Computed values

PET-OMAD-S (machine-learned potential) gives a neutral Ta vacancy in TaNb4N5 [P-6m2] (40-atom cell, from the pure elements) a ΔEf of 3.02 eV.
Tersoff (force field) predicts that Si3C(11-20) surface [P3m1, trigonal] (6.8 Å film) has a surface energy γ of 0.91 J m-2.
GGA-PBEsol predicts that In2ScYN4 [R3m, rhombohedral] has a c13 of 97.03 GPa, a c33 of 343.3 GPa, a c44 of 94.27 GPa and a VRH Poisson's ratio of 0.255.
optB88-vdW predicts that AlGa2AsSb2 [P3m1, trigonal] has a theoretical energy separation between the highest filled and lowest empty states of 0.000 eV.
GGA-PBE predicts that NiPt2Co(110) surface [Pmmm, orthorhombic] (6.5 Å film) has a magnetic moment per atom of 0.93 μB/atom.
GFN1-xTB (tight binding) gives As_Se (site 3 of 3) in ordered W0.5Mo0.5S0.5Se1.5 [P3m1, trigonal] (under -2% of biaxial strain in the (0001) plane, 1 in 12) a theoretical largest gap near EF of 0.463 eV and a theoretical energy separation between the highest filled and lowest empty states of 0.000 eV.
PBE+D3(BJ) gives CuPt-ordered Ga0.5Al0.5As(11-20) surface (6.0 Å film) an ionization potential (IP) of 5.17 eV.
GGA-PBE predicts that SnCuAgSe3(010) surface [Cm, monoclinic] (8.3 Å film) has an ionization potential (IP) of 5.12 eV.